DFT results

r²SCAN+rVV10 predicts that Cs2MgGeTe4 [No. 15] has a compression modulus of 18 GPa.
r²SCAN+rVV10 predicts that BeSiN2 (beryllium silicon nitride) [No. 26] has a compression modulus of 244 GPa.
r²SCAN gives Cs5TlSc2(BO3)4 [No. 1] a compression modulus of 26 GPa.
r²SCAN gives Li3SnSb3Te6Se [R3] a compression modulus of 24 GPa.
r²SCAN predicts that CoAlO3 [R3c] has a compression modulus of 265 GPa.
r²SCAN predicts that Y3Cu2Al7 [R-3m] has a compression modulus of 95 GPa.
DFT-LDA gives TiCu3Au [No. 8] a compression modulus of 185 GPa.
r²SCAN+rVV10 predicts that Rb2Ge2O3 [I213] has a compression modulus of 36 GPa.